First-principles data

Rb4InHf2SnTaO12 (P3m1) by r²SCAN -> magnetization M 0.00 Bohr magnetons per atom
AgCl4Nd (#88) by r2SCAN+rVV10 (remark: 4f moments left out) -> magnetization M 0.00 Bohr magnetons per atom
Bi2Ca3O9Rb2 (#155) by r2SCAN0 -> magnetization M 0.00 Bohr magnetons per atom
DyAlO3 (Pnma) by SCAN (remark: 4f moments left out) -> magnetization M 0.00 Bohr magnetons per atom
tin telluride (#63) by r2SCAN+rVV10 -> magnetization M 0.00 Bohr magnetons per atom
FrGaTe2 (#140) by r2SCAN+rVV10 -> magnetization M 0.00 Bohr magnetons per atom
BrCdPZn (#33) by r²SCAN -> magnetization M 0.00 Bohr magnetons per atom
Ag3S2SbSe2 (#5) by r2SCAN+rVV10 -> magnetization M 0.00 Bohr magnetons per atom
Th13O14Te12 (P4/nmm) by r2SCAN+rVV10 -> magnetization M 0.00 Bohr magnetons per atom
Li2PbGeTe4 (I-42m) by GGA-PBEsol -> magnetization M 0.00 Bohr magnetons per atom
indium(I) sulfide (#166) by r2SCAN+rVV10 -> magnetization M 0.00 Bohr magnetons per atom
CsCl-type CdLa by r²SCAN -> magnetization M 0.23 Bohr magnetons per atom